Crystal  Case  Method  Remark  Result
low-density non-crystalline InGaZnO4 (mass density 4.75 g/cm³)  O atom (bonded to 1 In, 1 Ga and 1 Zn; 3.98 Å from the defect) at an O vacancy holding one H (charge +1; as H on metal; the missing O was bonded to 2 In, 1 Ga and 1 Zn; nearest metals Ga at 2.0 Å, In at 2.0 Å, In at 2.5 Å, Zn at 2.8 Å and Zn at 3.5 Å)  HSE06 on r2SCAN geometries  such values missed their lab check; a learned potential made the glass  quadrupole coupling C_Q of ¹⁷O 4.96 MHz
I2 stacking fault on (0001) in a random wurtzite Zn0.917Cd0.083O alloy  segregation not included  PBEsol on r2SCAN geometries  the same calculation in r2SCAN missed its lab check  fault energy 55.8 mJ/m²
5-atom silver nucleus on clean θ-TaN(0001) (Ta-terminated)  unreacted on the surface  RPBE  the same calculation in r2SCAN+rVV10 missed its lab check  energy of the heaped or upright form less the flat-lying form 0.79 eV
O-vacancy defect in an a-In-Zn-O film composition of In:Zn = 1:2 (atomic)  156-atom supercell, sample 1, EF at the CBM, referenced to ½O2  HSE06 hybrid DFT  a learned potential made the glass; not checked against measurements  formation energy at the most stable site (charge +2) 1.66 eV; formation energy at the most stable site (charge 0) 2.63 eV
non-polar orthorhombic (Pbcn) HfO2  clamped to the polar phase's (001) plane at +1% biaxial strain, in its own lowest orientation  r2SCAN+rVV10  -  effective coordination number of Hf 5.9; mean bond length of Hf 2.100 Å; effective coordination number of O 3.0; mean bond length of O 2.100 Å
β-Si3N4(0001) with 6.0 NH2 and 6.0 NH per nm²  surface N atom (bonded to Si, and to W of the adsorbate; accepting an H bond from N; level with the adsorbate-free surface's top heavy atom) beside the adsorbed product of the step N-WF5* + NH3 → N-WF4(NH2)* + HF (earlier: WF6 binds at N-H and loses F as HF), coverage 0.67 per nm²  HSE06 ΔSCF on r2SCAN+rVV10 geometries  its lab check passed, but had no case like this; the product may have lower forms  core-level N 1s binding energy (from the vacuum level of the adsorbate-free surface, calibrated to one measured line) 400.70 eV; core-level N 1s binding-energy shift (relative to the substrate's own line) 0.27 eV
dissociation of SiH(SiH3)2 into Si(SiH3)2 and H in the gas phase  -  PBE0-D3(BJ)//ωB97X-D3(BJ)  not checked against measurements  bond dissociation energy at 0 K 3.13 eV
Cl-for-Se substitution in suspended single-layer SnSe with puckered (phosphorene-like) structure  -  rev-vdW-DF2  -  most stable charge with Fermi level in mid gap 1 e